First-principles data

crystal	space group	theory	formation enthalpy [eV atom⁻¹]	experiment
ScZr3Cd4	Im-3m	r²SCAN	-0.15	-
lead chloride	No. 189	r²SCAN+rVV10	-1.45	PbCl2 (C23, Pnma): formation enthalpy -359.1 kJ/mol (298 K)
iodine monobromide	No. 63	r²SCAN	-0.08	IBr (Cmc21): formation enthalpy -0.0544 eV/atom (298 K)
calcite lutetium borate	No. 167	r²SCAN	-3.32	-
SiB3N3H4	No. 5	r²SCAN+rVV10	-0.76	-
Cd4Mn2Ba3Sb6	No. 12	r²SCAN+rVV10	-0.68	-
double perovskite InNaCs2F6	-	r²SCAN+rVV10	-3.07	-
PaKO3	No. 127	r²SCAN	-3.37	-
Sn3O4	C2/m	r²SCAN+rVV10	-1.59	-
ScSiB3O8	No. 14	r²SCAN	-2.90	-
FGT	No. 194	GGA-PBE	-0.12	-
Sn3AuSb6	No. 166	GGA-PBEsol	-0.02	-
HfGa5Sm3O14	No. 143	r²SCAN	-2.87	-
cesium hexafluoroniobate	No. 148	r²SCAN	-3.43	-
CaOHF	No. 62	r²SCAN	-2.83	-
sodium hexachlorozirconate	No. 14	r²SCAN	-2.13	Na2ZrCl6 (P-3m1): formation enthalpy -1835 kJ/mol (298 K)
InSiHSe4	No. 3	GGA-PBEsol	-0.26	-
SnCaK2Te4	No. 121	r²SCAN+rVV10	-1.08	-
RuMoY2B4	No. 31	GGA-PBE	-0.53	-
PdLuAs	No. 186	r²SCAN	-1.18	-
Ir3Pt4Cu2	P-3m1	r²SCAN+rVV10	-0.06	-
SnNaRbO3	No. 15	r²SCAN+rVV10	-1.86	-
SrNaP	No. 129	r²SCAN	-0.96	-
GaAl6	R-3m	r²SCAN	0.04	-
AgPtK	No. 123	r²SCAN	0.60	-
Pb3Pt3Cs	No. 166	r²SCAN	-0.07	-
PdBaF4	No. 140	r²SCAN	-2.82	-
tantalum ditelluride	No. 160	r²SCAN+rVV10	-0.41	-
PtNiTa	No. 107	r²SCAN	-0.58	-
PdZrSb	No. 186	r²SCAN	-0.77	-
Th3Si3BH2	No. 189	r²SCAN	-0.57	-
ScAgS2	No. 156	r²SCAN+rVV10	-1.43	-